Relaxed structures from a DFT study of the reaction NiCp(NO)* + H* → Ni(NO)* + CpH* on Ni/Si-terminated NiSi(111) precovered with 2.6 H per nm²

They can include metastable forms and reference structures, such as a clean host or a free molecule. Learned potentials proposed many of the starting structures, and made any amorphous part.

A slab (H3Ni42Si48), relaxed in rev-vdW-DF2 with the first 51 atoms held:
93
Lattice="12.2077 0 0 -3.6401 9.4845 0 0 0 25" pbc="T T F"
Si 10.925 0.632 6
Si 5.643 3.794 6
Si 0.36 6.955 6
Ni 10.224 2.833 6.214
Ni 4.942 5.995 6.214
Ni -0.341 9.156 6.214
Si 5.426 0.475 6.349
Si 0.144 3.637 6.349
Si 7.069 6.798 6.349
Si 1.746 1.488 6.425
Si 8.671 4.65 6.425
Si 3.389 7.811 6.425
Ni 3.874 2.291 6.56
Ni -1.409 5.453 6.56
Ni 5.516 8.614 6.56
Si 8.455 1.331 6.774
Si 3.172 4.492 6.774
Si -2.11 7.654 6.774
Ni 6.365 2.25 7.511
Ni 1.083 5.412 7.511
Ni 8.008 8.573 7.511
Ni -0.119 1.743 7.78
Ni 6.806 4.905 7.78
Ni 1.523 8.066 7.78
Si 9.998 2.662 8.517
Si 4.716 5.824 8.517
Si -0.567 8.985 8.517
Ni 2.372 1.702 8.731
Ni 9.297 4.863 8.731
Ni 4.015 8.025 8.731
Si 6.102 0.357 8.942
Si 4.499 2.505 8.866
Si 0.82 3.518 8.942
Si -0.783 5.667 8.866
Si 7.745 6.68 8.942
Si 6.142 8.828 8.866
Ni 8.229 1.16 9.077
Ni 2.947 4.321 9.077
Ni -2.336 7.483 9.077
Si 0.603 0.2 9.291
Si 7.528 3.361 9.291
Si 2.246 6.522 9.291
Ni 10.721 1.119 10.028
Ni 5.438 4.28 10.028
Ni 0.156 7.441 10.028
Ni 4.236 0.612 10.296
Ni -1.046 3.773 10.296
Ni 5.879 6.934 10.296
Si 2.147 1.531 11.033
Si 9.072 4.692 11.033
Si 3.789 7.854 11.033
Ni 6.722 0.56 11.219
Ni 1.433 3.737 11.244
Ni 8.336 6.889 11.289
Si 8.856 1.357 11.429
Si 3.585 4.514 11.43
Si -1.713 7.658 11.418
Si 6.803 8.711 11.417
Si 5.171 2.369 11.499
Ni 7.311 3.158 11.546
Si -0.115 5.546 11.477
Ni 0.389 0.008 11.572
Ni 2.029 6.332 11.583
Si -0.291 2.226 11.741
Si 6.587 5.366 11.779
Si 1.334 8.55 11.791
Ni -0.777 9.454 12.527
Ni 4.462 6.312 12.611
Ni 9.75 3.094 12.671
Ni -2.016 5.767 12.845
Ni 4.941 8.959 12.806
Ni 3.283 2.607 12.864
Si 6.585 0.27 13.632
Si 1.249 3.466 13.647
Ni 7.414 8.791 13.605
Ni 5.776 2.532 13.716
Ni 0.436 5.685 13.695
Si 8.135 6.551 13.675
Ni -0.415 1.806 13.892
Si 7.848 3.461 13.85
Si -2.678 9.453 13.932
Si 4.178 4.38 14.022
Ni 6.328 5.084 13.961
Si 2.557 6.415 13.959
Si -1.056 7.536 14.011
Ni 1.13 8.2 13.98
Si 9.608 1.113 14.085
Si 4.232 0.918 14.214
Si -1.124 4.084 14.285
Si 5.753 7.356 14.29
H 9.038 1.331 15.463
H -1.49 4.083 15.745
H 5.345 7.437 15.737
